First-principles data

| crystal | system | method | remark | isotropic component of the aluminum-27 hyperfine interaction [MHz] | axial hyperfine coupling constant b of ²⁷Al with A∥ = a + 2b [MHz] |
|---|---|---|---|---|---|
| sapphire (Al2O3) | substitutional Cr on the Al site (Cr_Al), charge 0, spin 3/2, about C3 symmetry, nucleus: Al with 6 O at 1.85 to 1.97 Å, 3.49 Å from the atom with the most spin, mean of 3 alike | HSE06 | the isotropic part lacks core polarization | 1.56 | 0.55 |